SrMg3Pd in #127 by DFT (r2SCAN) → net magnetic moment μ 0.0 μB/atom
ordered Zr0.5Ti1.5As in #139 by DFT-PBEsol → net magnetic moment μ 0.0 μB/atom
rock-salt AgF by DFT (r2SCAN) → net magnetic moment μ 0.0 μB/atom
Cs2CaSnO4 in Pnma by DFT (r2SCAN) → net magnetic moment μ 0.0 μB/atom
Li8OF3 in #166 by DFT-PBE → net magnetic moment μ 0.0 μB/atom
β2-Na2UF6 by r2SCAN+U → net magnetic moment μ 0.0 μB/atom
PdGaAl in #216 by DFT (r2SCAN) → net magnetic moment μ 0.0 μB/atom
In2SeS2 in #109 by r2SCAN+rVV10 → net magnetic moment μ 0.0 μB/atom
KTiO2 in #166 by r2SCAN+rVV10 → net magnetic moment μ 0.0 μB/atom
Y2NiPo6 in #38 by r2SCAN+rVV10 → net magnetic moment μ 0.0 μB/atom
GaThSbO6 in #149 by BEEF-vdW → net magnetic moment μ 0.0 μB/atom
LiZrPd2 in P4/mmm by DFT (r2SCAN) → net magnetic moment μ 0.0 μB/atom